## OH-terminated amorphous SiO2 (4.1 OH nm⁻²), band of the O-H stretch of hydrogen-bonded OH bonded to Si (the highest in wavenumber of 3 such; one mode per cell) at the reacting site before the step O-H* + (O)2Hf(NEtMe)2* → (O)3Hf(NEtMe)* + HNEtMe (earlier: Hf(NEtMe)4 binds at O-H and loses NEtMe as HNEtMe, then the grafted group loses NEtMe as HNEtMe to another O-H), 1.5 nm² supercell
r2SCAN+rVV10 results
remark: such values missed their lab check in r2SCAN+rVV10; one small patch, and a learned potential made the glass
harmonic wavenumber: 3639 cm-1
harmonic wavenumber with D in place of H: 2654 cm-1

## bare Ru(0001) surface, band of the rock of CH3 bonded to C (the 2nd highest in wavenumber of 5 such; 2 modes per cell) at the reacting site after the step SiH3(NiPr2) → SiH3* + NiPr2*, 1.0 nm² supercell
r2SCAN+rVV10 results
remark: such values missed their lab check in r2SCAN+rVV10; the product may have lower forms
harmonic wavenumber (intensity-weighted mean): 1132 cm-1

## hydroxylated (-111) surface of monoclinic HfO2 with 2.3 terminal OH/nm² and 2.3 bridging OH/nm², band of the skeletal bend at Mo bonded to five F and two O (mixed with the skeletal bend at Hf bonded to F and six O; the lower in wavenumber of 2 such; one mode per cell) at the reacting site after the step O-H* + MoF6 → O-MoF5* + HF, 1.3 nm² supercell
PBEsol results
remark: such values missed their lab check in r2SCAN+rVV10; other bonds also changed, which the equation doesn't show; the product may have lower forms; less sure, as it couples to atoms that were held
harmonic wavenumber: 310 cm-1

## baddeleyite (ZrO2), O-site N neighboring Zr-site Mg, charge +3, at a 3-fold site of O, C1 symmetry, local vibrational mode: the highest of 3
PBEsol at r2SCAN's lattice results
remark: its lab check passed, but had no case like this
harmonic wavenumber: 1258 cm-1

## H-terminated Si(100)-(2×1) (one H per dimer atom), band of the bend of CH bonded to two C and Ru (mixed with the C-C stretch of CH bonded to two C and Ru; wag of CH2 bonded to two C; the highest in wavenumber of 5 such; one mode per cell) at the reacting site after the step Si-H* + Ru(EtCp)(dmpd) → Si-Ru(EtCp)* + Hdmpd (dmpd = 2,4-dimethylpentadienyl), 1.2 nm² supercell
rev-vdW-DF2 results
remark: the product may have lower forms
harmonic wavenumber: 1294 cm-1

## H-terminated Ge(111) (one H per surface Ge atom), band of the antisymmetric C-H stretch of CH3 bonded to Si (6 modes per cell) at the reacting site after the step Ge-H* + SiMe3(NMe2) → Ge-SiMe3* + HNMe2, 1.2 nm² supercell
rev-vdW-DF2 results
remark: the product may have lower forms
harmonic wavenumber (intensity-weighted mean): 3004 cm-1

## α-Al2O3(0001) (hydroxylated, bridging OH: 15.3 nm⁻²), gain peak (mostly the O-H stretch of hydrogen-bonded OH bonded to two Al) in the infrared difference spectrum (after less before, reacting groups only, field normal to the surface, 20 cm-1 line width) of the step Ru(dmbd)(CO)3 → Ru(dmbd)(CO)2* + CO (dmbd = 2,3-dimethylbutadiene), 1.4 nm² supercell
r2SCAN+rVV10 results
remark: such values missed their lab check in r2SCAN+rVV10; the product may have lower forms
harmonic wavenumber: 3668 cm-1

## saturated AlN(10-10) with one Al–NH2 bond per topmost Al and one N–H bond per topmost N, band of the rock of NH2 bonded to Al (mixed with the wag of NH2 bonded to Al; the lower in wavenumber of 2 such; one mode per cell) at the reacting site after the step N-H* + Hf(NMe2)4 → N-Hf(NMe2)3* + HNMe2, 0.9 nm² supercell
r2SCAN+rVV10 results
remark: noisy force constants; the product may have lower forms; less sure, as it couples to atoms that were held
harmonic wavenumber: 658 cm-1

## Ir(111) with fcc-site O at one-quarter-monolayer coverage in a (2×2) arrangement, band of the skeletal bend at CH bonded to two C and Ru (mixed with the antisymmetric Ru-C stretch of CH bonded to two C and Ru; 2 modes per cell) at the reacting site after the step RuCp2 → Ru(C5H5)* + C5H5*, 1.0 nm² supercell
PBEsol results
remark: such values missed their lab check in r2SCAN+rVV10; the product may have lower forms
harmonic wavenumber (intensity-weighted mean): 568 cm-1

## 2H-WS2 [P63/mmc], Cl on S's site next to interstitial H, 2H polytype, at the measured lattice, charge 0, Cs symmetry, local vibrational mode: the 5th highest of 6, mostly of atoms other than the defect's H, in a phonon gap
r2SCAN results
remark: its lab check passed, but had no case like this
harmonic wavenumber: 258 cm-1
harmonic wavenumber (³⁷Cl in place of ³⁵Cl at a Cl 1.85 Å from the defect's H): 252 cm-1